DFT results

Within r2SCAN-L, the neutral point defect H_i in molybdenum silicide (MoSi) (P4/nmm, no. 129) (32-atom cell, Mo-rich) (remark: doubtful: it includes the strain energy of another functional's geometry) is found to have a formation energy of 0.4 eV.
Within MACE-MPA-0 (machine-learned potential), a neutral O interstitial in Ba3Bi4O12 (Im-3) (38-atom cell, from the pure elements) is found to have a formation energy of 0.7 eV.
Within r2SCAN, the neutral point defect V_Fe (next to 4 Fe, 7 Ni and 1 Pt) in Fe-Pt-Ni compound Fe6PtNi5 (Cmmm, no. 65) (36-atom cell, from the pure elements) is found to have a formation energy of 1.8 eV.
Within PET-OMAD-S (machine-learned potential), the neutral point defect V_N in Hf6CN2 (P-31m, no. 162) (27-atom cell, from the pure elements) is found to have a formation energy of 4.5 eV.
The neutral point defect V_Pb in barium scandium lead oxide (Ba3ScPb2O9) (P-3m1, no. 164) (30-atom cell, from the pure elements) was studied in HSE06 (remark: doubtful: it includes the strain energy of another functional's geometry), where its formation energy equals 9.3 eV.
Within r2SCAN+SOC, the neutral point defect V_Te in La2PTe (R-3m, no. 166) (28-atom cell, from the pure elements) (remark: doubtful: it includes the strain energy of another functional's geometry) is found to have a formation energy of 4.4 eV.
Within optB88-vdW, the neutral point defect Cd_i in Cd5S2Se3 (I-4m2, no. 119) (30-atom cell, from the pure elements) (remark: doubtful: it includes the strain energy of another functional's geometry) is found to have a formation energy of 2.1 eV.
Within PET-OMat-S (machine-learned potential), the neutral point defect N_i in hafnium zirconium molybdenum nitride (HfZr2MoN4) (P3m1, no. 156) (32-atom cell, from the pure elements) is found to have a formation energy of 1.9 eV.
A neutral Nb-on-Ru antisite in TiNbWRu (Pmmm) (32-atom cell, from the pure elements) was studied in r2SCAN, where its formation energy equals 1.4 eV.
The neutral point defect V_Zn (site 2 of 3) in Mg-Pd-Zn compound MgPd6Zn5 (Cmmm, no. 65) (36-atom cell, from the pure elements) was studied in BEEF-vdW (remark: doubtful: it includes the strain energy of another functional's geometry), where its formation energy equals 1.3 eV.
The neutral point defect O_i in lanthanum indium oxide (La3InO3) (C2/m, no. 12) (28-atom cell, from the pure elements) was studied in HSE06 (remark: doubtful: it includes the strain energy of another functional's geometry), where its formation energy equals -4.0 eV.
The neutral point defect B_i in Ni-Ag-Cu compound NiAgCu6 (Pm, no. 6) (32-atom cell, from the pure elements) was studied in MS0 (remark: doubtful: it includes the strain energy of another functional's geometry), where its formation energy equals 0.9 eV.
Within rMS-RPBEl, the neutral point defect Y_Rh in Y-Ir-Rh compound Y2Ir3Rh (R-3m, no. 166) (24-atom cell, from the pure elements) (remark: doubtful: it includes the strain energy of another functional's geometry) is found to have a formation energy of 2.2 eV.
Within BLYP, the neutral point defect Ga_Si (5-fold site) in lanthanum iridium gallium silicide (La2Ir4GaSi3) (P-4m2, no. 115) (30-atom cell, from the pure elements) (remark: doubtful: it includes the strain energy of another functional's geometry) is found to have a formation energy of 0.9 eV.
The neutral point defect Cd_Te (site 4 of 4) in CdZn4SeTe4 (Cm, no. 8) (30-atom cell, from the pure elements) was studied in PBEsol (remark: doubtful), where its formation energy equals 3.2 eV.
A neutral N-on-As antisite (next to 3 Al and 1 In) in InAl2N2As (Cm) (36-atom cell, from the pure elements) was studied in HSE06 (remark: doubtful: it includes the strain energy of another functional's geometry), where its formation energy equals -1.8 eV.